We ran r2SCAN on LiAgF2 (space group #166) and found that its computed smallest direct gap is 3.491 eV.